- single Mn atom adsorbed on Al(110): GGA-PBEsol (remark: the same calculation in r2SCAN+rVV10 missed its lab check on metal adatoms; the adatom is metastable, as it's lower once it enters or rearranges the surface) E_ads (vs. isolated atom, negative = bound) -3.688 eV
- isolated W adatom on Cu(111) whose top layer contains Bi at a fraction of 1/4: r²SCAN+rVV10 (remark: this method missed its lab check on metal adatoms; the adatom is metastable, as it's lower once it enters or rearranges the surface; functionals disagree on its spin; the added element's arrangement is assumed) E_ads (vs. isolated atom, negative = bound) -3.628 eV
- single Zn atom adsorbed on Si(111) with a monolayer of Cl (one atop each top-layer Si atom): GGA-PBEsol (remark: the same calculation in r2SCAN+rVV10 missed its lab check on metal adatoms) E_ads (vs. isolated atom, negative = bound) -0.048 eV
- a single Au adatom on hydroxylated α-Al2O3(0001), with 15.3 bridging OH per nm²: HSE06+D3(BJ)//r²SCAN+rVV10 (remark: the same calculation in r2SCAN+rVV10 missed its lab check on metal adatoms) E_ads (vs. isolated atom, negative = bound) -0.782 eV
- a single Cu adatom on Au(111) under 1.5% of biaxial compression: r²SCAN+rVV10 (remark: this method missed its lab check on metal adatoms) E_ads (vs. isolated atom, negative = bound) -2.973 eV
- single Zr atom adsorbed on Pd(111): RPBE (remark: the same calculation in r2SCAN+rVV10 missed its lab check on metal adatoms; the slab's magnetism may be an artefact) E_ads (vs. isolated atom, negative = bound) -6.746 eV
- individual Pt adatom on the TiN(111) slab whose next-layer N sites are saturated with adsorbed NH: RPBE (remark: the same calculation in r2SCAN+rVV10 missed its lab check on metal adatoms; a lower site may have been missed; the adatom is metastable, as it's lower once it enters or rearranges the surface; it has partly or wholly broken a bond of the surface; an idealized termination) E_ads (vs. isolated atom, negative = bound) -1.380 eV
- single Fe atom adsorbed on Zn(0001): r²SCAN+rVV10 (remark: this method missed its lab check on metal adatoms) E_ads (vs. isolated atom, negative = bound) -2.065 eV